Compound  Space group  Functional  Remark  ω_max(Γ) [cm-1]
MoMnFeAl  F-43m  vdW-DF-C09  without LO-TO splitting  368